DFT results

Calculations on Ba5Sc4O11 in I4/mmm with r2SCAN meta-GGA yield a formation energy of -3.4 eV per atom.